[HSE06 on r2SCAN geometries] amorphous InGaZnO4 with a low mass density of 5.53 g cm⁻³, Zn atom (bonded to 4 O; 3.55 Å from the defect) at an O vacancy holding one H (charge +1; as H on metal; the missing O was bonded to 3 In and 1 Zn; nearest metals In at 1.8 Å, In at 2.5 Å, In at 2.8 Å, In at 2.9 Å and Zn at 3.0 Å) (remark: such values missed their lab check; a learned potential made the glass): QCC C_Q for Zn-67 = -22.6 MHz
[r2SCAN on r2SCAN+rVV10 geometries] α-cristobalite SiO2(101) with 2.4 OSiMe3 and 2.4 OH per nm², O atom (in a molecule with no bond to the surface; bonded to H and C; donating an H bond to O) of intact adsorbed acetic acid, coverage 0.61 per nm² (remark: one of several forms of this termination; at best metastable, as a reacted form is lower): Bader charge on O in the ground state = -1.25 e, Bader charge of O with the core hole (hole charge included) = -0.77 e, adsorbate Bader electron gain in the core-hole state (overstates charge transfer) = 0.11